Calculated properties

BaAu2Se2 in I41/amd, (110) surface, ending in half a plane of Au over BaSe2 by r2SCAN+rVV10 → outward shift δz of outer Au atoms with respect to mid-slab -0.58 Å
Sr₂CuFeO₃S in P4/nmm by r2SCAN → volume per atom 14.8 Å³/atom
Mg₂Ta₂O₇ in P1̄, (001) face, terminated by half a plane of O over O and Mg by r2SCAN → γ_surf 1.14 J m-2
rhombohedral LaAlO₃, oxygen-vacancy-assisted migration of oxygen-site chlorine, singly positive by r2SCAN (remark: The final single points moved r2SCAN's barrier by +0.20 eV, so it depends on the k-points, or on which electronic state a run finds) → migration barrier at least along [1 1 0] 3.42 eV, energy of the highest-lying transition state in which the impurity atom moves 3.40 eV
beta-MoB in Cmcm, (111) surface, ending in B over Mo by r2SCAN → vacuum work function 4.74 eV
GaAl₇N₈ in Cm, nitrogen self-interstitial, under the most favorable growth conditions for the defect by r2SCAN with HSE06 band edges → defect formation energy at mid-gap 5.94 eV
Ag₂MgSnS₄ in I4̄, sulfur vacancy by r2SCAN with HSE06 band edges (remark: further charges may be stable) → FWHM at 300 K of the luminescence from electron capture by a centre of charge +1 0.42 eV
NaEu(C₂O₄)(SO₃)·3H₂O in P1̄, (011̄) face, terminated by half a plane of H over H, from the bulk band edges by HSE06 → electron affinity 4.87 eV
GaAlO₃ in R32 by r2SCAN → volume per atom 9.1 Å³/atom
Zn₃GaAlSe₆ in R3, hydrogen at an interstitial site, under the most favorable growth conditions for the defect by r2SCAN with HSE06 band edges → defect formation energy at mid-gap 1.67 eV
tungstenite (WS₂) in P6₃/mmc, tungsten-on-sulfur antisite defect by HSE06 → (+/0) donor level above the valence band 0.75 eV, (+/0) donor level below the conduction band 0.84 eV, (0/−) acceptor level above the valence band 1.13 eV, (0/−) acceptor level below the conduction band 0.46 eV
TiAs₂O₇ in C2/c, molybdenum substitutional on arsenic by r2SCAN with HSE06 band edges → zero-phonon line energy E_ZPL for capture of a hole by the defect with charge 0 3.76 eV, Franck–Condon shift for hole capture at charge 0 1.10 eV, average phonon energy for hole capture in charge state 0 80 meV, lower bound on the HR factor for hole capture at charge 0 13.7, classical barrier height Eb for nonradiative h⁺ capture at q = 0 1.61 eV, vertical emission energy for radiative hole capture by the 0 state 2.66 eV
K₃La(AsO₄)₂ in P2₁, (001) face, terminated by O (out of KAsO) over KAs (out of KAsO) and O by r2SCAN → γ_surf 0.70 J m-2
PuSnBr6 in C2/m by HSE06 → calculated monolayer band gap 0.48 eV
Hf₇TiO₁₆ in P1 by r2SCAN with HSE06 band edges (remark: only lower bounds) → p-type limit of EF − EV 1.08 eV, n-type Fermi-level limit below the conduction band edge 0.06 eV
AgCr2S4 in Fd-3m, (111) surface, ending in half a plane of Cr over Ag by r2SCAN → γ_surf 0.86 J m-2
zircon-type HfSiO₄, migration of the aluminum interstitial, triply positive by RPA+ on HSE06's orbitals (remark: this method missed its lab check) → energy barrier to migration along [0 0 1] 0.57 eV
β-Ga₂O₃, chlorine substitutional on oxygen neighboring a germanium substitutional on gallium by HSE06 → (2+/0) transition level above the valence band 3.83 eV, (2+/0) transition level below the conduction band 0.35 eV
FeNi in C2/m, (201̄) face, terminated by Fe over Ni by r2SCAN → γ_surf 2.51 J m-2
FePt₄ in I4/m, (101) face, terminated by half a plane of Fe over Pt by r2SCAN → average surface stress (fxx + fyy)/2 (positive in tension) 1.6 N/m
BiSb₃Te₆ in R3̄m, fluorine substitutional on tellurium, 18h site at (0.16, 0.84, 0.12), under the most favorable growth conditions for the defect by r2SCAN+rVV10 with HSE06 band edges (remark: further charges may be stable) → formation energy at the VBM for charge state +1 1.22 eV, formation energy at the VBM for charge state 0 1.57 eV, formation energy at the VBM for charge state -1 1.80 eV
Mg4PdAu3 in R-3m, (10-11) surface, ending in half a plane of Au over Mg, Au, Mg and Pd by r2SCAN → γ_surf 1.19 J m-2
TmAl₃C₃ in P6₃/mmc, carbon vacancy, 4f position, fractional coordinates 1/3, 2/3, 0.09, growth conditions that best promote this defect by r2SCAN with HSE06 band edges (remark: further charges may be stable) → defect formation energy at mid-gap 0.42 eV
CdAlSbS in R3m, nickel substitutional on aluminum, under the most favorable growth conditions for the defect by r2SCAN+rVV10 with HSE06 band edges → formation energy at the VBM for charge state +1 2.94 eV, formation energy at the VBM for charge state 0 2.79 eV, formation energy at the VBM for charge state -1 3.35 eV, formation energy at the VBM for charge state -2 4.88 eV
LiAg2PS4 in I-42m, Ni on Li's site by r2SCAN with HSE06 band edges (remark: further charges may be stable) → FWHM at 300 K of the luminescence from electron capture by a centre of charge +1 0.31 eV
Sr₄RhTaO₈ in Cmmm, tantalum vacancy by r2SCAN with HSE06 band edges (remark: further charges may be stable) → no. of unpaired e⁻ (charge -2) 3, no. of unpaired e⁻ (charge -4) 1, no. of unpaired e⁻ (charge -5) 0.00
CdZn₄O₅ in I4̄m2, cadmium self-interstitial by r2SCAN with HSE06 band edges (remark: further charges may be stable) → no. of unpaired e⁻ (charge +2) 0.00, no. of unpaired e⁻ (charge +1) 1, no. of unpaired e⁻ (charge 0) 0.00
Fe₂Al in P3̄m1, (011̄1) face, terminated by Fe over Al by r2SCAN → vacuum work function 4.67 eV
β-Si3N4 in P63/m, Ge on Si's site next to Ti on Si's site by HSE06 (remark: Ge_Si–Ti_Si(-3) has rearranged away from the named sites; some electrons of Ge_Si–Ti_Si(-3) may be the host's own) → association energy ((Ge_Si–Ti_Si)³⁻ formed from Ge_Si²⁻ + Ti_Si⁻, energy cost of separating the pair) -0.59 eV
MgO in Fm-3m, N migration by the vacancy mechanism, rock-salt, on O's site, paired with a vacancy of O, charge -1 by HSE06 → migration barrier for 3D diffusion 5.25 eV, energy of the highest-lying transition state in which the impurity atom moves 5.25 eV
HfVF₆ in C2/m, (100) face, terminated by half a plane of F over 2 F and HfV, from the bulk band edges by HSE06 → electron affinity 1.96 eV
Ti2Rh2SbAs in Pm, Sn on As's site, site 1b at 0.62 0.5 0.37 by r2SCAN with HSE06 band edges → (0/−) acceptor level above the valence band 0.02 eV, (0/−) acceptor level below the conduction band 1.48 eV